formula; space group; case; theory; remark; result
a-InGaZnO4 model prepared by cooling at 270 K/ps; -; "Zn atom (bonded to 4 O; 3.62 Å from the defect) at interstitial H (charge -1; as a hydroxyl; nearest metals Ga at 2.4 Å, In at 2.5 Å, Zn at 2.6 Å, In at 2.7 Å and Zn at 2.7 Å)"; DFT-r2SCAN; "such values missed their lab check; a learned potential made the glass; it may ionize in a larger cell; metals trap two of the electrons, and in HSE06 such forms are almost never as stable as charge +1; includes a lasting rearrangement of the glass"; "quadrupole coupling C_Q of ⁶⁷Zn -23.9 MHz; field-gradient asymmetry η 0.71"
(101) surface of α-cristobalite SiO2 with 4.9 Q³ silanols/nm²; -; "band of the rock of CH3 bonded to C (mixed with the C-C stretch of CH3 bonded to C; the 3rd highest in wavenumber of 4 such; 6 modes per cell) at the reacting site after the step O-H* + Mo(NtBu)2(NMe2)2 → O-Mo(NtBu)2(NMe2)* + HNMe2, 1.6 nm² cell"; rev-vdW-DF2; "not checked against measurements; the product may have lower forms"; infrared intensity (per cell, field normal to the surface) 2.2 km/mol
amorphous In-Ga-Zn oxide (In:Ga:Zn = 1:4:1); -; "O atom (neighbours Ga at 1.87 Å (which has 3 O), Zn at 2.14 Å (5 O), In at 2.21 Å (5 O), In at 2.32 Å (5 O); 2.86 Å from the defect) at an O vacancy (charge +1; the missing O was bonded to 2 Ga and 1 Zn; nearest metals Ga at 1.8 Å, Ga at 1.9 Å, Zn at 2.2 Å, Zn at 3.6 Å and Zn at 3.7 Å)"; DFT-r2SCAN; "not checked against measurements; a learned potential made the glass; this form is never the stable one in HSE06"; "isotropic ¹⁷O hyperfine coupling -37.2 MHz; principal ¹⁷O hyperfine value (smallest in size) -26.3 MHz; principal ¹⁷O hyperfine value (middle in size) -26.5 MHz; principal ¹⁷O hyperfine value (largest in size) -58.7 MHz"
a-GaZnO (Ga:Zn = 1:2); -; "O atom (bonded to 2 Ga and 1 Zn; 2.89 Å from the defect) at an O vacancy (charge 0; the missing O was bonded to 2 Ga and 2 Zn; nearest metals Ga at 1.6 Å, Ga at 1.7 Å, Zn at 2.6 Å, Zn at 2.8 Å and Zn at 3.3 Å)"; LAK on r2SCAN geometries; "such values missed their lab check; a learned potential made the glass; includes a lasting rearrangement of the glass"; quadrupole coupling C_Q of ¹⁷O 4.17 MHz
gas-phase reaction Sn(nacnac)2 → Sn(nacnac) + nacnac; -; nacnac: N,N'-dimethyl-2,4-pentanediiminato; ωB97M(2)//PBE0-D3(BJ); not checked against measurements; bond dissociation enthalpy at 298 K 307.7 kJ/mol
gas-phase dissociation SeEtF⁺ → SeF + C2H5⁺; -; -; ωB97M-V//ωB97X-D3(BJ); not checked against measurements; dissociation energy at 0 K 1.85 eV
B7 W1 Y3; Cmcm; r2SCAN structure, axes a < c < b; PBEsol + Boltzmann transport with a constant relaxation time; the same calculation in r2SCAN missed its lab check on Hall coefficients for a constant mean free path; "ordinary weak-field Hall coefficient at 295 K (negative if electron-like) (field along a) -44.3 ×10⁻¹⁰ m³/C; ordinary weak-field Hall coefficient at 295 K (negative if electron-like) (field along b) -61.6 ×10⁻¹⁰ m³/C; ordinary weak-field Hall coefficient at 295 K (negative if electron-like) (field along c) -1.18 ×10⁻¹⁰ m³/C; ordinary weak-field Hall coefficient at 295 K (negative if electron-like) (averaged over directions) -35.7 ×10⁻¹⁰ m³/C"
Sb in place of one Al atom 4.3 Å below the Al/Rh-terminated RhAl(110) surface; -; -; BEEF-vdW on rescaled rev-vdW-DF2 geometries; the same calculation in rev-vdW-DF2 missed its lab check on pure metals; substitution energy (Sb taken from gaseous SbH3 minus 3/2 H2, Al returned to solid Al) 1.42 eV
amorphous In2O3; -; "In atom (bonded to 5 O and 1 H; to 5 O without the defect; 1.87 Å from the defect) at interstitial H (charge -1; as H on metal; nearest metals In at 1.9 Å, In at 1.9 Å, In at 2.7 Å, In at 2.7 Å and In at 3.4 Å)"; HSE06 on r2SCAN geometries; "such values missed their lab check, which had only other elements; a learned potential made the glass; usually not the lowest form at this charge; includes a lasting rearrangement of the glass"; quadrupole coupling C_Q of ¹¹⁵In 158 MHz
Si (elemental silicon); -; substitutional zirconium dopant, in its lowest form at each charge; DFT-HSE06; -; "lowest principal value of the elastic dipole (positive if it expands the crystal) (charge 0) -7.8 eV; middle principal value of the elastic dipole (positive if it expands the crystal) (charge 0) 9.6 eV; highest principal value of the elastic dipole (positive if it expands the crystal) (charge 0) 9.6 eV"
a-GaZnO (Ga:Zn = 1:5); -; "Ga atom (bonded to 4 O; 2.80 Å from the defect) at interstitial H (charge +1; as a hydroxyl; nearest metals Zn at 2.4 Å, Zn at 2.5 Å, Zn at 2.5 Å, Zn at 2.6 Å and Zn at 2.6 Å)"; DFT-r2SCAN; "such values missed their lab check; a learned potential made the glass"; "quadrupole coupling C_Q of ⁷¹Ga 8.8 MHz; field-gradient asymmetry η 0.89"
gas-phase dissociation AlCl3(C2H4)⁺ (in loosely held pieces) → AlCl2(C2H4) + Cl⁺; -; -; ωB97M-V//ωB97X-D3(BJ); "not checked against measurements; DFT may falsely share the charge between the ion's pieces"; dissociation energy at 0 K 7.35 eV
a-Si3N4 with 4.3 NH2/nm² and 4.3 NH/nm²; -; "reaction N-H* + Hf(NMe2)4 → N-Hf(NMe2)3* + HNMe2 (Hf(NMe2)4 = tetrakis(dimethylamido)hafnium) at a full inhibitor layer of butylamine (bound by BuNH2 → C4H11N*; 1.7 per nm²), 1.16 nm² cell, gas at 10 Pa"; transition-state theory on HSE06-D3(BJ)//r2SCAN+rVV10; "not checked against measurements; its edge-sharing tetrahedra may be unusually reactive; one patch of a glass that a learned potential made; the reference layer relaxed to a lower form; the slab has a lower form; with estimated vibrations"; "log10 of the net rate per site in s⁻¹, ignoring competing reactions (150 °C) 2.1; log10 of the net rate per site in s⁻¹, ignoring competing reactions (250 °C) 0.3; log10 of the net rate per site in s⁻¹, ignoring competing reactions (350 °C) -0.8"
reaction cyclo[CH2CH2CHCHCH]* → CpH* + H* on Si/Ti-terminated C54-TiSi2(131) (axes a < b < c); -; -; r2SCAN+rVV10//rev-vdW-DF2; the same calculation in rev-vdW-DF2 missed its lab check; activation barrier from the adsorbed reactant 0.50 eV
Si-C cleavage by OH⁻(aq) in Si(OH)3-CH2SiH3 (cluster model for SiC or SiCO); -; 4 further explicit waters, etchant at 1 mol/L, associative path; ωB97M-V/SMD//B3LYP-D4; "this method missed its lab check; the change with temperature is unreliable; B3LYP-D4 and ωB97M-V disagree, so the saddle may be misplaced"; "Gibbs energy barrier at 80 °C (largest rise from the reactants or any minimum reached first) 105.6 kJ/mol; log10 of the Eyring rate per bond in s⁻¹ (80 °C, 1 mol/L of etchant) -2.7"
bare TiN (100) substrate; -; "Ru atom (in O3Ru; bonded to 3 O, and to N of the surface) of the adsorbed product of the step RuO4 → RuO3* + O*, coverage 0.86 per nm²"; r2SCAN on r2SCAN+rVV10 geometries; "may be in another magnetic state; the product may have lower forms"; "Bader charge of Ru (ground state) 1.00 e; Bader charge of Ru (with the core hole, counting its charge) 0.66 e; adsorbate's gain of Bader electrons with the core hole (which overstates the charge transfer) 1.17"